Computed values

[DFT (LDA)] BeSnAs2(11-20) [R3m], 4.0 Å film: conduction band minimum below the vacuum level = 4.66 eV
[DFT-PBEsol] CoAg2Sn2 [P-6m2]: atomic volume = 18.3 A^3/atom
[rVV10] NbWSe3Te [P3m1], Bi substituting for Te, 25% Bi: cell length a = 3.433 Å, c lattice constant = 13.70 Å, average distance from the impurity site to the 3 nearest atoms = 3.085 Å, volumetric strain based on volume per atom = -0.503 %
[DFT-PBEsol] L12 FeNi3 [Pm-3m]: N(E) within ~0.2 eV of EF = 0.748 states/eV per atom, average vF = 3.184 10⁵ m/s, electron spin polarization in an energy window around EF = -59.90 %, largest atomic spin magnetic moment = 2.832 μB [lab value: ordered moment 3 μB (for Fe, ordered alloy, approximate value, neutron scattering)]
[optB88-vdW] HfPtSi2 [Pmc21], (010) surface, 20.4 Å film: N(E) within ~0.2 eV of EF = 0.547 states/eV per atom
[DFT-PBE] TiIrO4(010) [Cmmm], 9.7 Å film (remark: doubtful: it includes the strain energy of another functional's geometry): specific surface energy = 0.86 J m-2
[DFT (r2SCAN)] TaNb3AsP3 [Pmm2], sulfur replacing phosphorus (SP) (next to 6 Nb), 8.33% S (remark: doubtful: the average over energy may be far from the value at the Fermi level itself, and can even change the other way): N(E) within ~0.4 eV of EF = 0.228 states/eV per atom
[DFT-PBE] Cd3AlGaSnO8 [Cm]: electron effective mass = 0.18 m_e
[r²SCAN+rVV10] SnPt2Se6 [P-3m1], neutral Se-on-Sn antisite, 36-atom cell, from the pure elements (remark: doubtful: it includes the strain energy of another functional's geometry): defect formation energy = 1.80 eV
[DFT-PBEsol] CdGeN2(11-20) [P3m1], 4.9 Å film: conduction band minimum below the vacuum level = 5.08 eV
[DFT-PBEsol] MnS(001) [Fm-3m], 7.4 Å film (remark: not the ground state; doubtful: the reference from which the result counts may be unsound): specific surface energy = 0.50 J m-2
[PBE0@PBE] MgCdIn4O8 [F-43m]: calculated largest gap near EF = 3.677 eV, calculated energy gap between occupied and unoccupied states = 3.677 eV